At the an optimally tuned hybrid (PBE-based) level, monoclinic Lu2 O6 W1 (space group P2/c, no. 13) shows an optimally tuned short-range exact-exchange fraction of 26.2 % and a Wannier function spread (tuning orbital) of 1.18 Å².
According to an optimally tuned hybrid (PBE-based), tetragonal O6 Sn2 Ti1 (space group P4_2/mnm, no. 136) has an optimally tuned short-range exact-exchange fraction of 23.8 % and a Wannier function spread (tuning orbital) of 0.94 Å².
At the an optimally tuned hybrid (PBE-based) level, 2H delafossite silver aluminate shows an optimally tuned short-range exact-exchange fraction of 32.5 % and a Wannier function spread (tuning orbital) of 0.91 Å².
At the an optimally tuned hybrid (PBE-based) level, low-temperature lithium arsenate shows an optimally tuned short-range exact-exchange fraction of 33.7 % and a Wannier function spread (tuning orbital) of 1.88 Å².